We ran r2SCAN+U on CaLa2FeO6 [C2/m] and found that its electron effective mass along the c axis is 1.7 m0 and its electron effective mass along [010] is 2.0 m0.